{"compound": "pristine TiN(100)", "system": "reaction C6H6N* + H2 → aniline + H* at a full inhibitor layer of aniline (bound by aniline → C6H6N* + ½ H2; 4.5 per nm²), lateral cell area: 1.78 nm²", "method": "r²SCAN+rVV10", "H–N separation at the saddle point for the bond that forms [Å]": 1.38, "H-H distance at the transition state, for a bond that the reaction breaks [Å]": 0.97, "d_TS(N–Ti) of the bond cleaved in the reaction [Å]": 2.12, "lower bound on the saddle-point imaginary frequency [cm^-1]": 949, "zero-point energy correction to the transition-state energy relative to the separated reactants [eV]": 0.12}
{"compound": "amorphous Si3N4 with 4.3 NH2 and 4.3 NH per nm²", "system": "reaction EtOH → OEt* + H* (by O-H scission, opening one of the surface's Si-N bonds; EtOH = ethanol), 1.16 nm² cell", "method": "r²SCAN+rVV10", "remark": "one patch of a glass that a learned potential made; the slab has a lower form", "H–N separation at the saddle point for the bond that forms [Å]": 1.02, "O–Si separation at the saddle point for the bond that forms [Å]": 2.41, "d_TS(O–H) of the bond cleaved in the reaction [Å]": 1.87, "d_TS(N–Si) of the bond cleaved in the reaction [Å]": 1.90, "lower bound on the saddle-point imaginary frequency [cm^-1]": 167, "zero-point energy correction to the transition-state energy relative to the separated reactants [eV]": 0.02}
{"compound": "hydroxylated α-cristobalite SiO2(101) with 4.9 single silanols per nm²", "system": "reaction O-Zr(NMe2)3* + H → O-Zr(NMe2)2* + HNMe2 (ligand's removal by a hydrogen atom; following O-H* + Zr(NMe2)4 → O-Zr(NMe2)3* + HNMe2; the grafted Zr is bonded to one O and one OH of the surface), 1.63 nm² slab cell", "method": "r²SCAN+rVV10", "TS distance between the H and N atoms that become bonded [Å]": 1.51, "TS bond length of the Zr–N bond that is cleaved [Å]": 2.23, "minimum possible magnitude of the imaginary frequency at the saddle point [cm^-1]": 803}